First-principles data

formula  symmetry  functional  result  measured
lanthanum cobalt oxide (LaCoO₃)  #2  r2SCAN+U  spontaneous magnetization 0.41 T  LaCoO3 (phase not stated): saturation moment per atom 0.14 μB (epitaxial film under tensile strain)
ScOsGe  #189  r²SCAN  shear modulus G 103 GPa; modulus of elasticity in tension 260 GPa  -
Sc₄ZnGa  #97  r²SCAN  density 4.03 g/cm³; E_compound − E_competing phases 75 meV per atom; cohesive energy per atom 3.74 eV atom⁻¹; Fermi-level density of states 0.86 per eV per atom  -
YCrN₂  #166  r2SCAN+rVV10  formation enthalpy -1.38 eV atom⁻¹  -
ZnCo2Ti3N3  P4/mmm  r²SCAN  shear modulus G 154 GPa; modulus of elasticity in tension 377 GPa  -
LiY₂B₆  #51  r²SCAN  formation enthalpy -0.50 eV atom⁻¹  -
CsTmCdTe₃  #63  r²SCAN  formation enthalpy -1.29 eV atom⁻¹  -
AuI₂Cl  #11  r2SCAN+rVV10  E_compound − E_competing phases 44 meV per atom  -
BaCo₃O₆  #176  r²SCAN  volume 12.7 Å³/atom  -
LiNbN₂  #141  r²SCAN  density 5.29 g/cm³; E_compound − E_competing phases 14 meV per atom; cohesive energy per atom 5.52 eV atom⁻¹; Fermi-level density of states 0.02 per eV per atom  -
Ba5O3I4  Imm2  r2SCAN+rVV10  density 5.11 g/cm³; E_compound − E_competing phases 51 meV per atom; cohesive energy per atom 4.64 eV atom⁻¹  -
KLi₂MnF₆  #148  r2SCAN+U  computed energy band gap 0.62 eV  -